DFT results

Q: What does HSE06 hybrid DFT give for a neutral Te-on-Ti antisite in a sheet of TiGeTe4 (36-atom cell) (remark: doubtful)?
A: The electron affinity is 3.93 eV.

Task: estimate the r²SCAN+rVV10 result for a (10-10)-oriented surface of Rb2LiRhBr6 (P-3m1, #164) (6.3-Å-thick slab).
Answer: electron affinity 3.75 eV

Q: What does r²SCAN+rVV10 give for an ultrathin sheet of ordered GeS0.5Te0.5 (Pmc21, #26) (2 layers thick) (remark: doubtful)?
A: The electron affinity is 3.50 eV.

Task: estimate the HSEsol result for an ultrathin sheet of InGaSe3 (Cmc21, #36) (2 layers thick).
Answer: electron affinity 4.79 eV

Q: What does HSE06 hybrid DFT give for a (0 0 1)-oriented surface of InP (P42/mnm, #136) (18.7-Å-thick slab)?
A: The electron affinity is 4.07 eV.
When InP (F-43m) is measured, the electron affinity is 4.35 eV.

Q: What does r2SCAN meta-GGA give for an ultrathin sheet of CuC4N2H4Cl2?
A: The electron affinity is 4.63 eV.

Q: What does r2SCAN meta-GGA give for the (001) surface of InSb (P42/mnm) (11.6 Å film)?
A: The electron affinity is 4.23 eV.
In the lab, InSb (zincblende, F-43m) shows an electron affinity of 4.59 eV (298 K).

Q: What does HISS give for a (1 0 0)-oriented surface of SrS3 (Aea2, #41) (6.7-Å-thick slab)?
A: The electron affinity is 2.92 eV.